Simulation summary

crystal & symmetry & case & functional & remark & result \\
\hline
Al1 Ga2 Li3 O6 & Cm, monoclinic & (010) surface, 9.2 Å slab & HSE12 & doubtful: it includes the strain energy of another functional's geometry & surface energy γ 0.8 J m⁻² \\
Co1 Ni5 & P2/m, monoclinic & (001) surface, 18.0 Å slab & mBEEF & - & WF 4.6 eV \\
In2 Pd1 Sc1 & C2/m, monoclinic & (110) surface, 4.5 Å slab & HSE06 hybrid DFT & doubtful: it includes the strain energy of another functional's geometry & surface energy γ 1.0 J m⁻² \\
Cl6 Ge1 Sc1 Tl1 & - & (11-20) surface slab, ca. 10 Å thick, in the ordered crystal's own setting, outermost Cl sites occupied by F & vdW-DF3-opt2 & - & calculated band gap 3.0 eV \\
Ir2O2F3 & - & (001) film, about 11 Å thick (on the ordered crystal's own axes), with Cl for the outermost F & DFT (PBEsol) & doubtful: the cells may be in different spin or electronic states, so their differences needn't come from the stated change & DOS within ~0.2 eV of E$_F$ 0.493 states/eV per atom \\
CsZn4P3 & P4/mmm & K substituting for Cs, 1 in 4 & HSE06 hybrid DFT & - & calculated largest E$_g$ near the Fermi energy 0.915 eV; calculated energy separation between the highest filled and lowest empty states 0.915 eV \\
Te6 Zr5 & P-3m1, trigonal & Zr-site Y (YZr) (site 1 of 4), 1/15 substitution & r2SCAN meta-GGA & - & energy of substitution -0.7 eV \\
Hf1 Ni2 Si2 & I4/mmm, tetragonal & Si-site Li (LiSi), x_Li = 25% & HSE06 hybrid DFT & - & DOS within ~0.4 eV of E$_F$ 0.458 states/eV per atom \\
Ga1 Hf4 Zn1 & P4/mcc, tetragonal & - & PET-OMat-S (machine-learned potential) & - & ΔE$_f$ -0.2 eV/atom \\
Ba1 Cu1 Si1 & P-6m2, hexagonal & - & r²SCAN+SOC & - & average volume per atom 25 Å3/atom \\
Ge2SSe & Pmc21 & - & rev-vdW-DF2 & - & electron band mass 0.24 m_e \\
As1 Ga1 In2 P2 & Pm, monoclinic & neutral missing In atom (VIn) (site 1 of 4), pure-element reservoirs, 24-atom supercell & r²SCAN+D4 & doubtful & E$_{form}$ 4.4 eV \\